Crystal, Theory, Remark, Result
SiO₂ (101) [P4₁2₁2] covered by cubic Rb₂O (111), r2SCAN+rVV10, -, shortest interfacial contact distance 2.73 Å; interfacial dipole energy -5.97 eV
hexagonal MoTe₂ (0001) with a t-ZrO₂ (101) overlayer, r2SCAN+rVV10 with HSE06 band edges, -, valence-band edge of ZrO₂ above that of MoTe₂ -2.77 eV; conduction-band edge of ZrO₂ above that of MoTe₂ 1.71 eV
AgPb on amorphous Al2O3, r2SCAN with HSE06 band edges, a learned potential made the glass; doubtful, hole injection barrier 4.33 eV
hexagonal MoTe₂ (0001) covered by zircon TbVO₄ (100), r2SCAN+rVV10, -, work of separation W_sep 0.379 J/m2; shortest interfacial contact distance 3.12 Å; interfacial dipole energy 0.254 eV